Calculated properties

[r2SCAN meta-GGA] interstitial H defect in the near-interface region of a SiO₂/4H-SiC(112̄0) stack, 1.5 Å from interface 1 inside 4H-SiC, 1 C + 1 Si bonds in charge state +1, 2 Si bonds in charge state -1 (remark: one site in one model; shallow levels aren't counted): trap charge state in equilibrium with EF at Ev of 4H-SiC = 1 e, equilibrium charge state at EF = EC in 4H-SiC = -1 e
[HSE06 hybrid DFT] Si-for-C substitution in the near-interface region of the Al₂O₃/4H-SiC(0001) stack, interface 2 between Al₂O₃ and the C face, (0001̄), of 4H-SiC, site 0.5 Å into the 4H-SiC, bonded to 1 O and 3 Si (remark: one site in one model; shallow levels aren't counted; involves a charge that breaks a bond of the interface's own): trap charge state in equilibrium with EF at Ev of 4H-SiC = 2 e, equilibrium charge state at EF = EC in 4H-SiC = -2 e